{"formula": "CoBr2Cl", "sg": "Cmcm, #63", "xc": "LDA", "remark": "doubtful: it includes the strain energy of another functional's geometry", "mixing enthalpy with respect to P63/mcm CoCl3 and P63/mcm CoBr3 [meV per atom]": -2.781}